Simulation summary

crystal & symmetry & functional & result \\
\hline
ReNa2F7 & C2/c, #15 & r2SCAN & Re quadrupolar coupling magnitude 854 MHz; maximum rhenium nuclear quadrupole resonance (NQR) frequency 244 MHz \\
CrCs2I4 & I4/mmm, #139 & r2SCAN+U+rVV10 & Cr quadrupolar coupling magnitude 8.79 MHz; maximum chromium nuclear quadrupole resonance (NQR) frequency 4.40 MHz \\
LiBiS2 & R-3m & r2SCAN & Bi quadrupolar coupling magnitude 45.3 MHz; maximum bismuth nuclear quadrupole resonance (NQR) frequency 7.55 MHz; principal component of the electric field gradient at the sulfur site 0.57 ×10²¹ V/m²; asymmetry parameter of the electric field gradient at S 0.00; S quadrupolar coupling magnitude 0.959 MHz; maximum sulfur nuclear quadrupole resonance (NQR) frequency 0.479 MHz \\
CsPO2N2H4 & P43212, #96 & r2SCAN & N quadrupolar coupling magnitude 3.70 MHz; maximum nitrogen nuclear quadrupole resonance (NQR) frequency 2.89 MHz \\
ZnPt3Mn & C2/c, #15 & r2SCAN & Zn quadrupolar coupling magnitude 7.75 MHz; maximum zinc nuclear quadrupole resonance (NQR) frequency 2.32 MHz \\
Ni2Zn3Ge & Fd-3m & r2SCAN & Zn quadrupolar coupling magnitude 17.6 MHz; maximum zinc nuclear quadrupole resonance (NQR) frequency 5.22 MHz; principal component of the electric field gradient at the germanium site -13.5 ×10²¹ V/m²; asymmetry parameter of the electric field gradient at Ge 0.00; Ge quadrupolar coupling magnitude 63.9 MHz; maximum germanium nuclear quadrupole resonance (NQR) frequency 10.6 MHz \\
dittmarite-type NH4NiPO4·H2O & - & r2SCAN+U+rVV10 & Ni quadrupolar coupling magnitude 3.03 MHz; maximum nickel nuclear quadrupole resonance (NQR) frequency 1.53 MHz; principal component of the electric field gradient at the phosphorus site -1.57 ×10²¹ V/m²; asymmetry parameter of the electric field gradient at P 0.91 \\
NaCeTi2O6 & Pmn21 & r2SCAN+U & Ti quadrupolar coupling magnitude 2.44 MHz; maximum titanium nuclear quadrupole resonance (NQR) frequency 0.494 MHz \\